Simulation summary

Formula  Space group  Case  Theory  Remark  Result
Hf  -  (10-10)-oriented film, about 11 Å thick, with tungsten in place of the outermost hafnium  DFT (PBEsol)  -  mean NN distance 2.831 angstrom; separation of the outermost nuclei along the surface normal 7.511 angstrom; separation between a replacement atom and the closest atom in the rest of the thin film 2.696 angstrom
rhombohedral AlCu  R-3m  (10-10) face, 4.8 Å thin film  DFT (PBEsol)  -  mean NN distance 2.461 angstrom; slab thickness between the outermost nuclei 3.987 angstrom; shortest interatomic distance 2.446 angstrom
half-Heusler NbFeSb  -  (110) face, 8.4 Å thin film  DFT (r2SCAN)  doubtful  mean NN distance 2.431 angstrom; slab thickness between the outermost nuclei 6.677 angstrom; shortest interatomic distance 2.326 angstrom
tetragonal CaFe2PAs  I4mm  (100) face, 7.7 Å thin film  DFT (PBEsol)  -  mean NN distance 2.336 angstrom; slab thickness between the outermost nuclei 6.116 angstrom; shortest interatomic distance 2.111 angstrom
SnSiO4  P21/c  (010) surface, 9.1 Å film  DFT (PBEsol)  -  mean NN distance 1.787 angstrom; slab thickness between the outermost nuclei 8.746 angstrom; shortest interatomic distance 1.679 angstrom
trigonal ordered Mg0.5Cd0.25Zn0.25O  P3m1  (11-20) face, 4.9 Å thin film  DFT (LDA)  -  mean NN distance 1.915 angstrom; slab thickness between the outermost nuclei 3.656 angstrom; shortest interatomic distance 1.835 angstrom
orthorhombic NiFe  Pmma  (001) face, 4.3 Å thin film  DFT (r2SCAN)  -  mean NN distance 2.404 angstrom; slab thickness between the outermost nuclei 2.447 angstrom; shortest interatomic distance 2.404 angstrom
Hf3CN2  P-3m1  (10-10) surface, 8.4 Å film  DFT (PBE)  -  mean NN distance 2.138 angstrom; slab thickness between the outermost nuclei 7.084 angstrom; shortest interatomic distance 2.019 angstrom
TiTaRu2  P4/mmm  (110) surface, 8.7 Å film  DFT (PBEsol)  -  mean NN distance 2.605 angstrom; slab thickness between the outermost nuclei 6.690 angstrom; shortest interatomic distance 2.531 angstrom
rhombohedral ordered Ga0.5Al0.5N  R3m  (11-20) face, 7.8 Å thin film  DFT (PBEsol)  -  mean NN distance 1.858 angstrom; slab thickness between the outermost nuclei 6.408 angstrom; shortest interatomic distance 1.794 angstrom
monoclinic ordered CuIn0.5Al0.5O2  C2/m  (010) face, 4.5 Å thin film  DFT (LDA)  -  mean NN distance 1.825 angstrom; slab thickness between the outermost nuclei 3.189 angstrom; shortest interatomic distance 1.747 angstrom
orthorhombic ordered InBr0.5I0.5  Amm2  (010) face, 9.3 Å thin film  DFT (PBEsol)  -  mean NN distance 3.029 angstrom; slab thickness between the outermost nuclei 7.579 angstrom; shortest interatomic distance 2.849 angstrom
monoclinic CoPtSi2  P2_1  (001) face, 4.8 Å thin film  DFT (PBE)  -  mean NN distance 2.348 angstrom; slab thickness between the outermost nuclei 2.882 angstrom; shortest interatomic distance 2.311 angstrom
YAuPb  -  (110) film, about 10 Å thick, with Hg for the outermost Au  DFT (PBEsol)  -  mean NN distance 2.929 angstrom; separation of the outermost nuclei along the surface normal 8.032 angstrom; separation between a replacement atom and the closest atom in the rest of the thin film 2.986 angstrom
rhombohedral ordered CdS0.5Se0.5  R3m  (11-20) face, 6.3 Å thin film  DFT (PBEsol)  -  mean NN distance 2.507 angstrom; slab thickness between the outermost nuclei 4.679 angstrom; shortest interatomic distance 2.454 angstrom
monoclinic Hf3S4  C2/m  (001) face, 5.6 Å thin film  DFT (PBEsol)  -  mean NN distance 2.532 angstrom; slab thickness between the outermost nuclei 3.272 angstrom; shortest interatomic distance 2.506 angstrom
tetragonal MoO2  -  (001) face, 4.7 Å thin film  DFT (PBEsol)  -  mean NN distance 1.867 angstrom; slab thickness between the outermost nuclei 2.761 angstrom; shortest interatomic distance 1.848 angstrom
rhombohedral ZrNbCN  R3m  (11-20) face, 9.6 Å thin film  DFT (PBEsol)  -  mean NN distance 2.145 angstrom; slab thickness between the outermost nuclei 7.968 angstrom; shortest interatomic distance 2.062 angstrom
Au3In  Pmmn  (100) surface, 9.4 Å film  DFT (PBEsol)  -  mean NN distance 2.900 angstrom; slab thickness between the outermost nuclei 7.507 angstrom; shortest interatomic distance 2.884 angstrom
monoclinic ordered PdGe0.5Si0.5  P2_1  (100) face, 9.9 Å thin film  DFT (PBEsol)  -  mean NN distance 2.471 angstrom; slab thickness between the outermost nuclei 8.504 angstrom; shortest interatomic distance 2.395 angstrom
tetragonal SrGa4  I4/mmm  (100) face, 6.6 Å thin film  DFT (PBEsol)  -  mean NN distance 2.773 angstrom; slab thickness between the outermost nuclei 4.736 angstrom; shortest interatomic distance 2.607 angstrom
ordered Ga0.6Al0.4Sb  -  (11-20)-oriented film, slab thickness ca. 9 Å, Miller indices {110} in the underlying cubic lattice, Bi substitution at the outermost Sb positions  DFT (PBE)  -  mean NN distance 2.696 angstrom; separation of the outermost nuclei along the surface normal 7.467 angstrom; separation between a replacement atom and the closest atom in the rest of the thin film 2.737 angstrom
CsCl-type AlNi  -  (110) face, 16.4 Å thin film  DFT (PBE)  -  mean NN distance 2.479 angstrom; slab thickness between the outermost nuclei 14.48 angstrom; shortest interatomic distance 2.420 angstrom
tetragonal SiO2  I-4  (110) face, 12.5 Å thin film  DFT (PBE)  -  mean NN distance 1.606 angstrom; slab thickness between the outermost nuclei 11.99 angstrom; shortest interatomic distance 1.527 angstrom
trigonal Nb3Cl8  P-3m1  isolated sheet, 1 layer thick  PBE+D3(BJ)  -  mean NN distance 2.476 angstrom; separation of the outermost nuclei along the surface normal 3.480 angstrom; a-axis lattice constant 6.719 angstrom
tetragonal Pd3Ag  I4/mmm  (100) face, 3.9 Å thin film  DFT (PBEsol)  -  mean NN distance 2.679 angstrom; slab thickness between the outermost nuclei 2.506 angstrom; shortest interatomic distance 2.647 angstrom
ZrTi2N3  P-3m1  (10-10) surface, 10.6 Å film  DFT (r2SCAN)  -  mean NN distance 2.054 angstrom; slab thickness between the outermost nuclei 9.466 angstrom; shortest interatomic distance 1.948 angstrom
orthorhombic Mn2ZnS3  Immm  (001) face, 21.4 Å thin film  DFT (PBEsol)  not the ground state  mean NN distance 2.435 angstrom; slab thickness between the outermost nuclei 19.80 angstrom; shortest interatomic distance 2.340 angstrom
rhombohedral NaGdSSe  R3m  (11-20) face, 4.1 Å thin film  DFT (PBEsol)  -  mean NN distance 2.642 angstrom; slab thickness between the outermost nuclei 2.423 angstrom; shortest interatomic distance 2.559 angstrom
rhombohedral NiPd  R-3m  (11-20) face, 5.3 Å thin film  DFT (LDA)  -  mean NN distance 2.438 angstrom; slab thickness between the outermost nuclei 4.027 angstrom; shortest interatomic distance 2.399 angstrom
rutile-type VF2  -  (001) face, 8.2 Å thin film  DFT (PBE)  -  mean NN distance 2.044 angstrom; slab thickness between the outermost nuclei 6.416 angstrom; shortest interatomic distance 2.018 angstrom
orthorhombic ordered LiBiSe1.5S0.5  Imm2  (100) face, 8.4 Å thin film  DFT (LDA)  -  mean NN distance 2.659 angstrom; slab thickness between the outermost nuclei 5.695 angstrom; shortest interatomic distance 2.588 angstrom